Simulation summary

| Formula | Space group | System | Theory | Result |
|---|---|---|---|---|
| Be3ZnTe4 | P-43m, #215 | temperature: 300 | r²SCAN+rVV10 | lattice thermal conductivity along the most conductive direction at 300 K (BTE, r2SCAN) 26.03 W/mK; isotopically pure average lattice thermal conductivity at 300 K (r2SCAN, BTE) 29.62 W/mK; four-phonon scattering rate of heat-carrying phonons normalized to their total rate at 300 K (Boltzmann equation, r2SCAN functional) 8.5 %; mean free path above which phonons carry half of the heat at 300 K (Boltzmann transport, r²SCAN) 160.0 nm; phononic thermal conductivity κph parallel to the crystallographic a axis at 300 K from the BTE at the r2SCAN level 26.03 W/mK; κL along b at 300 K (r2SCAN, phonon BTE) 26.03 W/mK |
| BaI2O6 | C2/c, #15 | gap: HSE06, wavelength: 589, thickness: 500 | r²SCAN+rVV10 with independent particles and HSE06's gap | variation of the optical absorption onset with polarisation 0.23 eV; absorption coefficient at 589 nm 0.00 per μm; theoretical maximum solar cell efficiency for a film 500 nm thick 0.0 %; ion-clamped dielectric constant within the independent-particle approximation (IPA) 3.62; Abbe number 29.5 |
| BeLi2Ge | F-43m, #216 | temperature: 300 | r²SCAN+rVV10 | lattice thermal conductivity along the most conductive direction at 300 K (BTE, r2SCAN) 7.45 W/mK; isotopically pure average lattice thermal conductivity at 300 K (r2SCAN, BTE) 7.77 W/mK; four-phonon scattering rate of heat-carrying phonons normalized to their total rate at 300 K (Boltzmann equation, r2SCAN functional) 6.1 %; mean free path above which phonons carry half of the heat at 300 K (Boltzmann transport, r²SCAN) 34.0 nm; phononic thermal conductivity κph parallel to the crystallographic a axis at 300 K from the BTE at the r2SCAN level 7.45 W/mK; κL along b at 300 K (r2SCAN, phonon BTE) 7.45 W/mK |
| Ti3Ca2O8 | C2/m, #12 | - | DFT-HSE06 | mean atomic volume 12.3 A^3/atom |
| monoclinic Ga2S3 | Cc | bands: hse06, direction: fastest, kelvin: 600, field: 100, length: 50 | ensemble Monte Carlo (on r²SCAN's valleys corrected by HSE06) | transient electron drift velocity averaged over the initial 50 nm at 100 kV/cm and 600 K 0.88 10⁷ cm/s; electron drift mobility in the field direction from Monte Carlo simulation at 600 K 120 cm²/Vs |
| SnFe3 | Pm-3m, #221 | - | DFT-r2SCAN | bulk modulus 141 GPa |
| In4Se3 | Pmma | - | DFT-r2SCAN | mean atomic volume 31.8 A^3/atom |
| HgPd4Pm | F-43m, #216 | - | first-order quasi-harmonic phonons in HSE06 (with r²SCAN's k-mesh correction) | vibrationally corrected HSE06 volume V at T = 300 K 18.54 A^3/atom; fraction of the positive contribution to thermal expansion canceled by modes with negative Grüneisen parameters at 300 K (HSE06) 0.00 % |
| La2BaO4 | Pnma, #62 | - | PBE0 | mean atomic volume 17.9 A^3/atom |
| Pb2Ag3Ge3As6 | I-43m, #217 | - | DFT-r2SCAN | magnetic moment per atom 0.00 μB/atom |
| MoHg3O4 | P2/c, #13 | - | r²SCAN+rVV10 | ΔHf -1.14 eV/atom |
| ZnLa2GeC6 | P-6m2, #187 | - | DFT-PBEsol | crystal density 5.60 g/cm^3; energy above the lowest-energy combination of other phases -29 meV per atom; density of states at the Fermi level 0.20 per eV per atom |
| Ca5Ga2Sb6 | Pbam | (110) surface | DFT-r2SCAN | surface formation energy 0.56 J/m2 |
| Li6C3Cl2 | P21/c, #14 | - | DFT-HSE06 | calculated min. direct gap 3.35 eV; crystal density 1.74 g/cm^3; energy above the lowest-energy combination of other phases 58 meV per atom |
| GaZnCaSi5As2 | P-3m1, #164 | - | DFT-HSE06 | calculated band gap Eg 0.98 eV |
| (01-13)-oriented Sc2NaS3 surface | P-3m1, #164 | - | r²SCAN+rVV10 | surface formation energy 0.74 J/m2 |